Computed values

Task: estimate the r²SCAN result for Sr4Y2(Se2)(P2Se6)Se4 (P1, No. 1).
Answer: enthalpy of formation -1.56 eV atom⁻¹